Calculations on a Si_Sb center in lanthanum nickel antimonide LaNiSb (P63/mmc) (1 out of 8) with mBEEF (remark: doubtful: it includes the strain energy of another functional's geometry) yield a substitution energy E_sub of 0.92 eV.
With PBEsol, we obtain for a Br_C center (4-fold site) in Al6C3N2 (R-3m) (1 out of 9) a substitution energy E_sub of 2.38 eV.
With rev-vdW-DF2, we obtain for a Pb_Mo center in Nb2MoRu intermetallic (Fm-3m) (1 out of 8) (remark: doubtful: it includes the strain energy of another functional's geometry) a substitution energy E_sub of 3.01 eV.
With r2SCAN, we obtain for a N_O center (site 1 of 3) in tin gallium oxide SnGa2O4 (Ama2) (1 out of 24) a substitution energy E_sub of 4.36 eV.
With PET-OMat-S (machine-learned potential), we obtain for a Sb_Te center in Ga2Se2Te (I41md) (1 out of 6) a substitution energy E_sub of 1.21 eV.
Calculations on an In_Hg center (site 2 of 2) in CuHgSeBr (Pmma) (1 out of 8) with HSE06 (remark: doubtful: it includes the strain energy of another functional's geometry) yield a substitution energy E_sub of 0.57 eV.
Calculations on a Zn_Ag center (6-fold site) in BaAg2Bi2 intermetallic (P-1) (1 out of 12) with LDA (remark: doubtful: it includes the strain energy of another functional's geometry) yield a substitution energy E_sub of -0.11 eV.
Calculations on a C_N center (site 2 of 4) in indium aluminum nitride In2AlN3 (R3) (1 out of 24) with rev-vdW-DF2 (remark: doubtful: it includes the strain energy of another functional's geometry) yield a substitution energy E_sub of 3.71 eV.
With TM, we obtain for a Co_Sc center in ScAlO3 perovskite (Pnma) (1 out of 8) (remark: doubtful: it includes the strain energy of another functional's geometry) a substitution energy E_sub of 7.54 eV.
Calculations on a Sc_V center in InVO4-V (1 out of 4) with HSE06 yield a substitution energy E_sub of 1.50 eV.
With PET-OMAD-S (machine-learned potential), we obtain for Pb substituting for Hf in HfTi4NbN6 (P4mm) (1 in 4) a substitution energy E_sub of 7.23 eV.
Calculations on a Sn_Sb center in ordered In0.5Al0.5P0.5Sb0.5 (Pmc21) (1 out of 8) with PBEsol (remark: doubtful) yield a substitution energy E_sub of 0.62 eV.
With optB88-vdW, we obtain for a La_Y center in yttrium iron platinum silicide Y2FePt3Si4 (C222) (1 out of 6) (remark: doubtful: it includes the strain energy of another functional's geometry) a substitution energy E_sub of 0.25 eV.
With r2SCAN, we obtain for an Ag_Ni center (site 3 of 3) in calcium iridium nickel antimonide Ca2IrNi4Sb3 (C222) (1 out of 12) a substitution energy E_sub of 0.82 eV.
With WC, we obtain for I substituting for Te in AgCuGa2Se2Te2 (C2) (1 in 10) (remark: doubtful: it includes the strain energy of another functional's geometry) a substitution energy E_sub of 0.12 eV.
Calculations on Ta substituting for Sc in delafossite ScCuO2 (R-3m) (1 in 7) with HSE06 (remark: doubtful: it includes the strain energy of another functional's geometry) yield a substitution energy E_sub of 5.22 eV.